Simulation summary

r2SCAN+D3(BJ)-ATM gives monoclinic AsSeBr [P2$_{1}$/m] an energy of formation of -0.38 eV per atom.
SevenNet-0 (machine-learned potential) predicts that orthorhombic K$_{2}$TlCl$_{3}$ [Immm] ((100)-plane biaxial strain: +1.5%, cell clamped out of plane) has a lowest optical phonon at the zone centre (negative if imaginary) of 35.31 cm⁻¹.